DFT results

Formula  System  Method  Remark  Static relative permittivity εr (lowest principal value)  Middle principal value of the diagonalised static permittivity tensor  Maximum principal static relative permittivity
rutile TiO2 with 2 Ti replaced by Lu and 1 oxygen vacancy in a supercell of 12 formula units  lowest arrangement found, stress-free, space group Pm, the ideal rutile cell's axes a ≤ b, single domain at 0 K and fixed strain  PBEsol  the same calculation in r2SCAN+rVV10 missed its lab check; the rutile cell can't hold a distortion that may lower it; the cell is polar, so this may be a frozen ferroelectric's response; undoped rutile TiO2 comes out much too soft  25.5  55.0  63.0
8-formula-unit SrTiO3 perovskite supercell with 3 Ba substituted for Sr  one quasi-random cell, stress-free, space group Cm, pseudocubic axes a ≤ b ≤ c, single domain at 0 K and fixed strain  PBEsol  the same calculation in r2SCAN+rVV10 missed its lab check; functionals disagree over twofold along one direction; the cell is polar, so this may be a frozen ferroelectric's response; omits the quantum motion that keeps real SrTiO3 non-polar  78.2  164  181
Sr2HfO4 in the Ruddlesden-Popper structure  (001) film at -2% biaxial strain, space group Pbca, the ideal Ruddlesden-Popper cell's axes a ≤ b, single domain at 0 K and fixed strain  PBEsol  not checked against measurements  14.5  22.2  33.5
CaHfO3 crystallized in a perovskite lattice  +2% biaxial strain in the (110) film plane, Pnma symmetry, pseudocubic axes a ≤ b, one domain, cell shape and volume fixed, 0 K  PBEsol  not checked against measurements  25.5  26.5  60.6
rutile TiO2 with 1 Ti replaced by Be and 1 oxygen vacancy in a supercell of 12 formula units  stress-free P1 phase, most stable arrangement tested, ideal rutile frame with a ≤ b, single-domain state at fixed strain and 0 K  PBEsol  the same calculation in r2SCAN+rVV10 missed its lab check; a very soft mode makes the permittivity uncertain along one axis; the cell is polar, so this may be a frozen ferroelectric's response; undoped rutile TiO2 comes out much too soft  87.0  102  265
rutile TiO2 supercell (8 formula units) with 1 Al and 1 Ta substituting for Ti atoms  most stable configuration found, (110)-oriented film, 0% in-plane biaxial strain, Cm symmetry, axes of the ideal rutile cell, a ≤ b, monodomain, fixed strain, 0 K  r2SCAN+rVV10 with PBEsol's Born charges and ε∞  this method missed its lab check; for one orientation of the dopants; the cell is polar, so this may be a frozen ferroelectric's response; undoped rutile TiO2 comes out much too soft  85.4  88.9  146
perovskite BaTiO3  (001) film clamped to the lattice of SrMoO3, space group Cm, pseudocubic axes a ≤ b, single domain at 0 K and fixed strain  r2SCAN+rVV10 with PBEsol's Born charges and ε∞  this method missed its lab check; the cell is polar, so this may be a frozen ferroelectric's response  24.5  107  161
8-formula-unit SrTiO3 perovskite supercell with 4 Ca substituted for Sr  one quasi-random cell, (001) film at 0% biaxial strain, space group Pm, pseudocubic axes a ≤ b, single domain at 0 K and fixed strain  r2SCAN+rVV10 with PBEsol's Born charges and ε∞  this method missed its lab check; the perovskite cell's tilts and polarity may come from its cation order; for one orientation of the dopants; the cell is polar, so this may be a frozen ferroelectric's response; omits the quantum motion that keeps real SrTiO3 non-polar  48.4  169  910
rutile TiO2 with 2 Ti replaced by B and 1 oxygen vacancy in a supercell of 8 formula units  stress-free P1 phase, most stable arrangement tested, ideal rutile frame with a ≤ b, single-domain state at fixed strain and 0 K  LDA  the same calculation in r2SCAN+rVV10 missed its lab check; the rutile cell is probably only metastable; the cell is polar, so this may be a frozen ferroelectric's response; undoped rutile TiO2 comes out much too soft  27.7  32.2  39.6
perovskite (SrTiO3)_4 containing 1 Sr-site La and 1 Ti-site Al  lowest arrangement found, (111) film at 0% biaxial strain, space group P1, pseudocubic axes a ≤ b ≤ c, single domain at 0 K and fixed strain  LDA  the same calculation in r2SCAN+rVV10 missed its lab check; a very soft mode makes the permittivity uncertain normal to the film; functionals disagree on how polar it is; for one orientation of the dopants; the cell is polar, so this may be a frozen ferroelectric's response; omits the quantum motion that keeps real SrTiO3 non-polar  52.7  79.4  153
a (111) superlattice of perovskite SrTiO3 and SrSnO3  2 and 2 cation planes in turn, stress-free, space group Pc, pseudocubic axes a ≤ b ≤ c, single domain at 0 K and fixed strain  r2SCAN+rVV10 with PBEsol's Born charges and ε∞  this method missed its lab check; omits the quantum motion that keeps real SrTiO3 non-polar  31.9  59.4  72.5
8-formula-unit SrTiO3 perovskite supercell with 5 Ca substituted for Sr  one quasi-random cell, stress-free, space group Pm, pseudocubic axes a ≤ b ≤ c, single domain at 0 K and fixed strain  r2SCAN+rVV10 with PBEsol's Born charges and ε∞  this method missed its lab check; the perovskite cell's tilts and polarity may come from its cation order; the cell is polar, so this may be a frozen ferroelectric's response; omits the quantum motion that keeps real SrTiO3 non-polar  116  174  338
anatase-type TiO2 with Ti-site co-doping by 1 Mg and 2 Sb per 8 formula units  minimum-energy configuration among those examined, no residual stress, sp. gr. P2, anatase parent-cell axes (a ≤ b), monodomain at constant strain and 0 K  LDA  the same calculation in r2SCAN+rVV10 missed its lab check  16.2  24.4  29.8
Sb/N co-substituted anatase TiO2 with 2 Sb on the Ti sublattice and 2 N on the O sublattice per 8 f.u.  lowest arrangement found, stress-free, space group Pm, the ideal anatase cell's axes a ≤ b, single domain at 0 K and fixed strain  PBEsol  the same calculation in r2SCAN+rVV10 missed its lab check; a very soft mode makes the permittivity uncertain along one axis; functionals disagree over twofold along one direction; functionals disagree on whether it's polar; the cell is polar, so this may be a frozen ferroelectric's response  21.0  51.0  460
perovskite SrTiO3 with 1 Al for Ti and 1 Nb for Ti in 8 formula units  lowest arrangement found, stress-free, space group Pm, pseudocubic axes a ≤ b ≤ c, single domain at 0 K and fixed strain  r2SCAN+rVV10 with PBEsol's Born charges and ε∞  this method missed its lab check; functionals disagree over twofold along one direction; the cell is polar, so this may be a frozen ferroelectric's response; omits the quantum motion that keeps real SrTiO3 non-polar  105  122  327
rutile TiO2 with 1 Ga for Ti and 1 Cl for O in 8 formula units  lowest arrangement found, stress-free, space group Cm, the ideal rutile cell's axes a ≤ b, single domain at 0 K and fixed strain  PBEsol  the same calculation in r2SCAN+rVV10 missed its lab check; the cell is polar, so this may be a frozen ferroelectric's response; undoped rutile TiO2 comes out much too soft  27.2  83.6  146